- CaRh2ZnP [P4/nmm], (001) surface: PET-MAD, on structures that it relaxed and DFT didn't (remark: on the Ca side of (001), next to Ca and Rh) dissociative adsorption barrier of gas-phase N₂ (MLIP, on MLIP-relaxed structures) 1.37 eV, dissociation barrier of adsorbed N₂ (MLIP, on MLIP-relaxed structures) 1.90 eV, MLIP transition-state energy for N₂ dissociation on MLIP-relaxed structures 1.37 eV, machine-learned force field (MLFF) energy of side-by-side N₂ dissociation products at MLFF-optimized geometries 0.28 eV
- Ti₂WC₃ [P3̄m1, no. 164], (011̄2) slab: PET-MAD, on structures that it relaxed and DFT didn't (remark: on (01−12), next to C and Ti) dissociative adsorption barrier of gas-phase N₂ (MLIP, on MLIP-relaxed structures) 2.00 eV, machine-learned force field (MLFF) energy of side-by-side N₂ dissociation products at MLFF-optimized geometries -0.46 eV